DFT results

According to DFT (r2SCAN), Ge (Fd-3m) with Sb on 1.85% of the Ge sites (8.1×10²⁰ cm⁻³) (periodic array of neutral dopants, at the undoped r2SCAN lattice, no spin-orbit coupling, conduction band edge taken at L) (remark: the same calculation in HSE06 missed its lab check; the sampled k-points may miss some valleys) has a Fermi level above the valence band edge of 0.871 eV, a rise of the absorption edge of 0.512 eV, an optical effective mass of the electrons of 0.176 m_e and a unscreened plasma energy of 2.52 eV.
At the PBEsol ΔSCF on r2SCAN+rVV10 geometries level, a Hf atom (in C11H24HfN3; bonded to 3 N and 5 C, and to 2 O of the surface) of reacted HfCp(NMe2)3 (split into C9H17HfN2 (on O) and C2H7N (with H from the slab, with no bond to the surface)) on a-HfO2 with OH coverage of 6.7 nm⁻² (surface concentration Γ = 0.84 nm⁻²) (remark: not checked against measurements; one small patch, and a learned potential made the glass; other products may be lower; less sure for a transition metal in a compound) shows a core-level Hf 4f7/2 binding-energy shift (relative to Hf bonded to 3 N and 5 C in gaseous HfCp(NMe2)3) of -0.57 eV.
According to transition-state theory on PBE0-D3(BJ), the gas-phase reaction Ta(OtBu)5 + H2S → Ta(OtBu)4(SH) + tBuOH (remark: not checked against measurements; the saddle lies below the separated products; the barrier from the reactants' complex may be much higher) has a log10 of the rate per molecule in s⁻¹ under 100 Pa of the co-reactant (200 °C) of 1.4, a log10 of the rate per molecule in s⁻¹ under 100 Pa of the co-reactant (300 °C) of 1.4 and a log10 of the rate per molecule in s⁻¹ under 100 Pa of the co-reactant (400 °C) of 1.5.
According to r2SCAN + T-matrix and Boltzmann transport, tin on the boron site (Sn_B) in c-BN (net charge +1 per defect, number density 1 x 10^20/cm^3, scattering by free charge carriers excluded) (remark: this method missed its lab check on dopants that give free carriers; the defect's scattering is probably a little low) has a lattice thermal conductivity at 200 K of 369 W/(m K), a lattice thermal conductivity at 400 K of 283 W/(m K) and a lattice thermal conductivity at 600 K of 248 W/(m K).
At the hybrid DFT (HSE06) level, the silicon vacancy (V_Si) in sinoite (Si2N2O) (charge +1, spin 1/2, about C1 symmetry, nucleus: Si with 1 O at 1.64 Å and 3 N at 1.70 to 1.72 Å, 1.64 Å from the atom with the most spin) (remark: the state is in doubt) shows a net spin on the atom (in its Voronoi cell) of -0.016 electrons, a net s spin on the atom (in its PAW sphere) of -0.005 electrons, a net p spin on the atom (in its PAW sphere) of -0.013 electrons and a net d spin on the atom (in its PAW sphere) of 0.001 electrons.
At the DD-PBE0 + transition-state theory with r2SCAN prefactors level, an O vacancy holding two H in amorphous In-Ga-Zn oxide (In:Ga:Zn = 4:2:3) (per-site values, averaged) (remark: a learned potential made the glass; not checked against measurements; in r2SCAN it would probably ionise first at some sites; a larger cell would probably lower r2SCAN's barrier at most sites) shows a log10 of the lowest-barrier hop's rate per second (charge 0, from two H on metals to H2, at 100 °C) of -5.9, a log10 of the lowest-barrier hop's rate per second (charge 0, from two H on metals to H2, at 250 °C) of -0.4 and a log10 of the lowest-barrier hop's rate per second (charge 0, from two H on metals to H2, at 400 °C) of 2.8.
According to RPBE//rev-vdW-DF2, the balanced reaction Mo(CH2CHCHCH2)3(g) + 24 N2O(g) ⟶ Mo(s) + 24 N2(g) + 9 H2(g) + 12 CO2(g) (remark: this method missed its lab check, putting depositions too far uphill) has an electronic reaction energy of -57.79 eV, a reaction free energy with each gas at 1 bar (200 °C) of -73.75 eV, a reaction free energy with each gas at 1 bar (300 °C) of -76.53 eV and a reaction free energy with each gas at 1 bar (400 °C) of -79.38 eV.
At the ωB97X-D3(BJ) level, gaseous TaOCl3⁻ (doublet, anion of: trichlorooxotantalum) shows a lowest Hirshfeld spin population on one Cl atom of 0.03 and a highest Hirshfeld spin population on one Cl atom of 0.09.